Calculated properties

Formula, Symmetry, Case, Functional, Remark, Result
single Co atom adsorbed on the Ag(111) surface at a biaxial tensile strain of 3%, -, -, PBEsol, not checked against measurements, Ea for hopping along the fast-diffusion direction 0.060 eV
amorphous In-Ga-Zn oxide (In:Ga:Zn = 4:1:1), -, "O atom (bonded to 2 In, 1 Ga and 1 Zn; 2.96 Å from the defect) at an O vacancy (charge 0; the missing O was bonded to 4 In; nearest metals In at 1.6 Å, In at 1.9 Å, In at 2.0 Å, In at 2.7 Å and In at 3.6 Å)", r2SCAN, "such values missed their lab check; a learned potential made the glass; the sign means little, as η is near 1", ¹⁷O quadrupole coupling constant (C_Q) -1.88 MHz; quadrupolar asymmetry parameter ηQ 0.97
one P atom filling a single Si vacancy 0.4 Å beneath the Sc-terminated (010) facet of ScSi, -, in the c < a < b setting, RPBE on rescaled rev-vdW-DF2 geometries, the same calculation in rev-vdW-DF2 missed its lab check on pure metals, E_form(P_Si) with respect to PH3(g) − 3/2 H2(g) and solid Si -0.32 eV
indium interstitial in amorphous MoN, -, "seeded in the largest open-volume sites and relaxed, site-averaged", PBEsol on r2SCAN geometries, not checked against measurements; a learned potential made the glass, solution energy referenced to bulk In 1.14 eV
non-crystalline In-Ga oxide of metal composition In:Ga = 1:2, -, "Ga atom (with a share of the trapped electrons; neighbours O at 1.87, 1.88 and 1.90 Å; nearest metal In at 2.51 Å; 2.92 Å from the defect) at an O vacancy holding one H (charge -1; as H on metal; the missing O was bonded to 3 Ga; nearest metals Ga at 1.6 Å, Ga at 2.1 Å, Ga at 2.9 Å, In at 3.1 Å and In at 3.4 Å)", r2SCAN, "not checked against measurements; a learned potential made the glass; metals trap two of the electrons, and in HSE06 such forms are almost never as stable as charge +1; includes a lasting rearrangement of the glass; without the cell's charged background, about 0.2 eV higher per unit of positive charge; with the core hole its sign may differ", initial-state chemical shift of the Ga 1s binding energy from its mean in the defect-free film 0.38 eV; initial-state Ga 1s core-level binding energy shift relative to the same atom in the defect-free structure 0.29 eV
amorphous In-Ga-Zn-O (In:Ga:Zn = 1:3:6), -, "O atom (bonded to 1 Ga and 2 Zn; 3.86 Å from the defect) at interstitial H (charge +1; as a hydroxyl; nearest metals Zn at 2.4 Å, Zn at 2.4 Å, Zn at 2.5 Å, Ga at 2.6 Å and Zn at 2.6 Å)", r2SCAN, such values missed their lab check; a learned potential made the glass, ¹⁷O quadrupole coupling constant (C_Q) 3.24 MHz; quadrupolar asymmetry parameter ηQ 0.76
tetragonal SrTiO3, "I4/mcm, #140", "Au_{Ti}, charge -2, spin 1/2, about C1 symmetry, nucleus: Au with 6 O at 2.09 to 2.33 Å, part of the defect and with the most spin", HSE06, "transition-metal guests' couplings missed their lab check; this charge is never the stable one; some of the distortion may be the host's own; the orbital term is left out, and may be large", principal component of the ¹⁹⁷Au HFC tensor with the smallest absolute value -150 MHz; middle-magnitude ¹⁹⁷Au hyperfine A-tensor eigenvalue -151 MHz; largest-magnitude principal value of the ¹⁹⁷Au hyperfine tensor -229 MHz; core-polarization contribution to the isotropic ¹⁹⁷Au hyperfine coupling -102 MHz
pristine Ir(111), -, "C atom (bonded to 3 H and C; one of 6 alike) of intact adsorbed W(NtBu)2(NMe2)2, adsorbed at a surface density of 0.63 × 10¹⁴ per cm²", r2SCAN ΔSCF on r2SCAN+rVV10 geometries, "not checked against measurements; a charge-transfer final state, so the main line may lie higher", "core-level C 1s binding-energy shift (relative to C bonded to 3 H and C in gaseous W(NtBu)2(NMe2)2, after adding the adsorbate-free surface's work function) 0.54 eV; final-state (screening) part of the C 1s shift (relative to C bonded to 3 H and C in gaseous W(NtBu)2(NMe2)2, after adding the adsorbate-free surface's work function) -1.21 eV"
hydrogen interstitial defect in amorphous Ga-Sn-Zn oxide of metal composition Ga:Sn:Zn = 1:2:4, -, site mean, HISS, a learned potential made the glass; not checked against measurements, relative energy of OH beside two trapped electrons with respect to the hydride (q = -1) -1.02 eV
non-crystalline In-Zn oxide of metal composition In:Zn = 1:3, -, "O atom (bonded to 4 Zn; 2.97 Å from the defect) at an O vacancy (charge 0; the missing O was bonded to 4 Zn; nearest metals Zn at 1.2 Å, Zn at 1.5 Å, Zn at 2.6 Å, Zn at 3.0 Å and Zn at 3.0 Å)", r2SCAN, such values missed their lab check; a learned potential made the glass; it may ionize in a larger cell; includes a lasting rearrangement of the glass, ¹⁷O quadrupole coupling constant (C_Q) -2.37 MHz; quadrupolar asymmetry parameter ηQ 0.22
Rh(CH2CHCH2) adsorbed on Si-terminated MnP-type RhSi(011) (axes b < a < c) precovered with 6.3 Cl per nm², -, 1.58 nm² cell, rev-vdW-DF2, this method missed its lab check on clean surfaces, "E_f [reference phases: Rh(s), CH4(g), H2(g)] 2.22 eV; adsorption energy penalty vs. the clean surface (positive = weaker binding) 0.12 eV"
non-crystalline Ga-Zn oxide of metal composition Ga:Zn = 1:5, -, "Zn atom (bonded to 4 O; 2.08 Å from the defect) at an O vacancy (charge +2; the missing O was bonded to 4 Zn; nearest metals Zn at 2.1 Å, Zn at 2.6 Å, Zn at 2.7 Å, Zn at 2.8 Å and Zn at 3.4 Å)", r2SCAN, such values missed their lab check; a learned potential made the glass, QCC C_Q for Zn-67 36.0 MHz; quadrupolar asymmetry parameter ηQ 0.58